CaF2 (space group Fm-3m), La migration by the interstitial mechanism, path: the lowest for long-range travel, charge +3 by r2SCAN (remark: not checked against measurements) → E_mig 3.21 eV, volume of migration, defined as +∂Em/∂p 15.9 Å3, rate of change of the diffusion barrier with equibiaxial tensile strain in the (001) plane, lowest value over orientations -181 meV/%, rate of change of the diffusion barrier with equibiaxial tensile strain in the (001) plane, highest value over orientations -99 meV/%, lower limit over orientations of the slope of hopping barrier versus tensile strain, uniaxial loading along [110] -55 meV/%, highest change in migration barrier per unit tensile strain over all orientations, uniaxial stress along [110] -14 meV/%
cubic aluminum (Al) (space group Fm-3m, #225), Al-vacancy-assisted migration of Al-site Au, path: the lowest for long-range travel by RPBE → E_mig 0.55 eV
diffusion of the pair of substitutional Si and a vacancy on Ta sites along the (11-21) twin boundary in WC-type TaN by PBEsol (remark: not checked against measurements) → activation energy for migration along [1-100] 3.00 eV, activation energy for migration along [11-2-6] 3.00 eV
cubic AlSc (space group Pm-3m, #221), Fe diffusion by exchange with a vacancy, replacing aluminum, with an aluminum-site vacancy as its partner by r2SCAN (remark: not checked against measurements; the whole cell distorts, so it may depend on the cell's size; an upper bound; activation energies built on it missed their lab check) → Em (3D) 2.80 eV, E_saddle,max (solute hops) − E_min (solute–vacancy pair) 2.08 eV
cubic ruthenium monosilicide (RuSi) (space group Pm-3m, #221), Ta diffusing interstitially by PBEsol on r2SCAN geometries (remark: not checked against measurements; a lower path may be missing) → Em (3D) 2.58 eV, highest saddle-point energy along the Ta diffusion path relative to bulk Ta 9.65 eV, Em for the direct interstitial mechanism, solute never residing on a host site 1.20 eV
hexagonal titanium (Ti) (space group P63/mmc, #194), Sb diffusion by exchange with a vacancy, replacing titanium, with a titanium-site vacancy as its partner by r2SCAN (remark: not checked against measurements) → Em in the (001) plane 0.76 eV, upper bound on the 3D migration barrier 1.16 eV, E_saddle,max (solute hops) − E_min (solute–vacancy pair) 0.76 eV, solute–vacancy binding energy (positive = attractive) 0.31 eV
diffusion of the pair of substitutional Zn and a vacancy on Al sites in bulk Al3Sc by RPBE (remark: the same calculation in r2SCAN missed its lab check) → E_mig 0.93 eV
hexagonal osmium (Os) (space group P63/mmc, #194), Ni diffusion by exchange with a vacancy, replacing osmium, with an osmium-site vacancy as its partner by RPBE on r2SCAN geometries (remark: not checked against measurements) → Em in the (001) plane 2.65 eV, upper bound on the 3D migration barrier 2.79 eV, E_saddle,max (solute hops) − E_min (solute–vacancy pair) 1.75 eV, solute–vacancy binding energy (positive = attractive) 0.21 eV
hexagonal AlTi2C (space group P63/mmc, #194), Ir diffusing interstitially by PBEsol on r2SCAN geometries (remark: not checked against measurements) → Em in the (001) plane 0.67 eV, upper bound on the 3D migration barrier 7.22 eV, highest saddle-point energy along the Ir diffusion path relative to bulk Ir 0.50 eV
diffusion of the interstitial H along the Σ3 (112)[1-10] symmetric tilt grain boundary in fluorite CoSi2 by PBEsol (remark: not checked against measurements) → activation energy for migration along [1-10] 0.40 eV, activation energy for migration along [11-1] 0.82 eV, migration barrier along the easiest direction, referenced to bulk 0.10 eV, migration barrier in the easiest direction minus the bulk's, plus the segregation energy -0.34 eV
orthorhombic dinickel silicide (Ni2Si) (space group Pnma, #62), Pd diffusion by exchange with a vacancy, at a Ni lattice site with a paired Ni vacancy, cell axes ordered b < a < c by optB86b-vdW on r2SCAN geometries (remark: not checked against measurements; activation energies built on it missed their lab check) → Em along [010] 1.32 eV, upper bound on the migration barrier within the (100) plane 1.35 eV, upper bound on the 3D migration barrier 1.52 eV, E_saddle,max (solute hops) − E_min (solute–vacancy pair) 0.84 eV
diffusion of the interstitial N in bulk C54 TiSi2 by PBEsol (remark: the same calculation in r2SCAN missed its lab check) → E_mig 0.81 eV
tetragonal tungsten disilicide (WSi2) (space group I4/mmm, #139), Ir diffusion by exchange with a vacancy, starting from Ir_Si + V_Si, lowest-energy pair with Ir moved to the W site by optB86b-vdW on r2SCAN geometries (remark: not checked against measurements; an upper bound; sensitive to the numerical settings; activation energies built on it missed their lab check) → Em in the (001) plane 1.00 eV, upper bound on the 3D migration barrier 3.14 eV, E_saddle,max (solute hops) − E_min (solute–vacancy pair) 0.56 eV
cubic AlOs (space group Pm-3m, #221), Ti diffusion by exchange with a vacancy, replacing aluminum, with an aluminum-site vacancy as its partner by RPBE on r2SCAN geometries (remark: not checked against measurements; activation energies built on it missed their lab check) → Em (3D) 4.08 eV, E_saddle,max (solute hops) − E_min (solute–vacancy pair) 4.08 eV
diffusion of the pair of substitutional Cl and a vacancy on Ru sites along the Σ7 (321)[-111] symmetric tilt grain boundary in CsCl-type RuAl by r2SCAN (remark: not checked against measurements) → activation energy for migration along [-111] 2.91 eV, activation energy for migration along [1-45] 2.91 eV, migration barrier along the easiest direction, referenced to bulk 0.62 eV, migration barrier in the easiest direction minus the bulk's, plus the segregation energy -1.72 eV
trigonal Al3Ni2 (space group P-3m1, #164), Ga diffusion by exchange with a vacancy, replacing aluminum, with an aluminum-site vacancy as its partner by r2SCAN (remark: not checked against measurements; an upper bound; activation energies built on it missed their lab check) → Em in the (001) plane 0.82 eV, upper bound on the 3D migration barrier 1.14 eV, E_saddle,max (solute hops) − E_min (solute–vacancy pair) 0.61 eV
Mo2C (space group Pbcn), Pt migration by the vacancy mechanism, on Mo's site, paired with a vacancy of Mo, axes a < c < b by RPBE on r2SCAN geometries (remark: not checked against measurements; activation energies built on it missed their lab check) → Em along [001] 2.72 eV, upper bound on the migration barrier within the (010) plane 2.76 eV, upper bound on the 3D migration barrier 2.96 eV, E_saddle,max (solute hops) − E_min (solute–vacancy pair) 2.02 eV
zincblende zinc sulfide (space group F-43m, #216), As diffusing interstitially, path: the lowest for long-range travel, charge -1 by r2SCAN (remark: not checked against measurements) → E_mig 0.58 eV
diffusion of the pair of substitutional Cl and a vacancy on Ir sites in bulk CsCl-type IrAl by r2SCAN (remark: not checked against measurements) → E_mig 4.92 eV
hexagonal molybdenum monocarbide (MoC) (space group P-6m2, #187), Si diffusion by exchange with a vacancy, replacing molybdenum, with a molybdenum-site vacancy as its partner by optB86b-vdW on r2SCAN geometries (remark: not checked against measurements; activation energies built on it missed their lab check) → Em in the (001) plane 3.00 eV, upper bound on the 3D migration barrier 3.49 eV, E_saddle,max (solute hops) − E_min (solute–vacancy pair) 0.62 eV
TiN (space group Fm-3m), Ir migration by the interstitial mechanism by PBEsol on r2SCAN geometries (remark: not checked against measurements) → Em (3D) 0.64 eV, highest saddle-point energy along the Ir diffusion path relative to bulk Ir 11.56 eV
hexagonal palladium silicide (Pd2Si) (space group P-62m, #189), Re diffusing interstitially by r2SCAN (remark: not checked against measurements; a lower path may be missing) → Em along [001] 2.76 eV, highest saddle-point energy along the Re diffusion path relative to bulk Re 5.16 eV, Em for the direct interstitial mechanism, solute never residing on a host site 2.65 eV
diffusion of the pair of substitutional Ti and a vacancy on Si sites in bulk MnP-type NiSi by PBEsol (remark: not checked against measurements) → E_mig 1.19 eV
HfC (space group Fm-3m), Au migration by the vacancy mechanism, on Hf's site, paired with a vacancy of Hf by r2SCAN (remark: not checked against measurements; an upper bound; a lower path may be missing; activation energies built on it missed their lab check) → Em (3D) 4.64 eV, E_saddle,max (solute hops) − E_min (solute–vacancy pair) 4.60 eV